DFT results

According to AM05, a neutral vacancy on the Ca sublattice in Zn$_{2}$CaSb$_{2}$ (P$\bar{3}$m1) (30-atom cell, from the pure elements) (remark: doubtful: it includes the strain energy of another functional's geometry) has a formation energy E$_{f}$ of 3.2 eV. According to PET-OMAD-S (machine-learned potential), a neutral vacancy on the Hg sublattice in CdHgSTe (P$\bar{4}$m2) (32-atom cell, from the pure elements) has a formation energy E$_{f}$ of 1.5 eV. According to PBE+D3(BJ), a neutral vacancy on the Ga sublattice (site 2 of 3) in Ga$_{3}$InS$_{4}$ (P3m1) (32-atom cell, from the pure elements) has a formation energy E$_{f}$ of 3.5 eV. According to PBEsol, a neutral O interstitial in Zr$_{2}$N (P4$_{2}$/mnm) (24-atom cell, Zr-rich) has a formation energy E$_{f}$ of -4.7 eV. At the PET-MAD-S 1.6 (machine-learned potential) level, a neutral B interstitial in Zr$_{2}$ScC$_{3}$ (I4/mmm) (30-atom cell, from the pure elements) shows a formation energy E$_{f}$ of -0.4 eV. At the PBEsol level, a neutral Cu-on-Pt antisite in PtCu3 (Pm-3m) (32-atom cell, Cu-rich) shows a formation energy E$_{f}$ of -0.1 eV. At the PBEsol level, a neutral Zn antisite on the Cd site in ZnCdSe$_{2}$ (P$\bar{4}$m2) (32-atom cell, from the pure elements) shows a formation energy E$_{f}$ of -0.2 eV. At the vdW-DF2 level, a neutral Ge antisite on the Se site (site 4 of 4) in a sheet of GeSb$_{2}$Se$_{4}$ (28-atom cell, from the pure elements) (remark: doubtful: it includes the strain energy of another functional's geometry) shows a formation energy E$_{f}$ of 1.3 eV. According to MACE-MPA-0 (machine-learned potential), a neutral vacancy on the N sublattice (next to 2 Si) in HfSi$_{5}$N$_{8}$ (I$\bar{4}$) (28-atom cell, from the pure elements) has a formation energy E$_{f}$ of 2.6 eV. According to optB88-vdW, a neutral vacancy on the S sublattice (site 1 of 3) in ZrTi$_{2}$S$_{6}$ (P$\bar{3}$m1) (36-atom cell, from the pure elements) (remark: doubtful: it includes the strain energy of another functional's geometry) has a formation energy E$_{f}$ of 3.6 eV. According to PET-OMat-S (machine-learned potential), a neutral V vacancy in TaNbVN3 (P3m1) (24-atom cell, from the pure elements) has a formation energy E$_{f}$ of 3.6 eV. According to r2SCAN+D4, a neutral vacancy on the P sublattice in ZB InP (32-atom cell, P-rich) (remark: doubtful: it includes the strain energy of another functional's geometry) has a formation energy E$_{f}$ of 3.3 eV. At the PBE level, a neutral vacancy on the S sublattice (next to 3 Cd and 1 Zn) in ZnCd$_{2}$MgS$_{4}$ (P3m1) (32-atom cell, from the pure elements) (remark: doubtful: it includes the strain energy of another functional's geometry) shows a formation energy E$_{f}$ of 2.4 eV. According to PET-MAD-S 1.6 (machine-learned potential), a neutral vacancy on the Ga sublattice in GaCu$_{2}$BSe$_{4}$ (I$\bar{4}$) (32-atom cell, from the pure elements) has a formation energy E$_{f}$ of 2.3 eV. At the PBE level, the neutral Mo self-interstitial in MoWTe$_{4}$ (P$\bar{3}$m1) (36-atom cell, from the pure elements) (remark: doubtful: it includes the strain energy of another functional's geometry) shows a formation energy E$_{f}$ of 3.4 eV. According to PBEsol, the neutral Ta self-interstitial in TaTiBa$_{2}$O$_{6}$ (P4/mmm) (30-atom cell, from the pure elements) (remark: doubtful) has a formation energy E$_{f}$ of 8.7 eV. At the PET-OMAD-S+D3(BJ) (machine-learned potential) level, a neutral Cd antisite on the Zn site in ZnCd$_{2}$MgTe$_{4}$ (P1) (32-atom cell, from the pure elements) shows a formation energy E$_{f}$ of 0.0 eV. At the PET-OMAD-S (machine-learned potential) level, the neutral Al self-interstitial in Al$_{2}$InP$_{3}$ (I$\bar{4}$m2) (30-atom cell, from the pure elements) shows a formation energy E$_{f}$ of 2.4 eV. At the PBE level, a neutral vacancy on the Al sublattice in beta-AlCo (32-atom cell, Al-rich) (remark: doubtful: it includes the strain energy of another functional's geometry) shows a formation energy E$_{f}$ of 3.0 eV. At the PBEsol level, a neutral vacancy on the Cd sublattice in ZnCdTe$_{2}$ (P$\bar{4}$m2) (32-atom cell, from the pure elements) shows a formation energy E$_{f}$ of 2.3 eV. At the PBE level, a neutral Pt vacancy in PtPdSi (F-43m) (24-atom cell, from the pure elements) shows a formation energy E$_{f}$ of 2.0 eV. According to PBEsol, a neutral Cu interstitial in cubic Mn$_{2}$O$_{3}$ (40-atom cell, Mn-rich) has a formation energy E$_{f}$ of 3.0 eV. At the PBEsol level, a neutral vacancy on the N sublattice (site 2 of 8) in AlGa$_{3}$In$_{4}$N$_{8}$ (Cm) (32-atom cell, from the pure elements) shows a formation energy E$_{f}$ of 1.3 eV. At the r2SCAN level, a neutral Cl vacancy in PbHCl (P63/mmc) (24-atom cell, from the pure elements) (remark: doubtful: it includes the strain energy of another functional's geometry) shows a formation energy E$_{f}$ of 3.4 eV.